Computed values

Y2CoIr2 (Immm) by DFT (r2SCAN) -> computed band gap 0.00 eV
RaEuF5 (C2/c) by hybrid DFT (HSE06) -> computed band gap 5.26 eV
Ca3PdAu8 (R3m) by DFT (r2SCAN) -> computed band gap 0.00 eV
C24H30S2Se4 (P-1) by hybrid DFT (HSE06) -> computed band gap 1.69 eV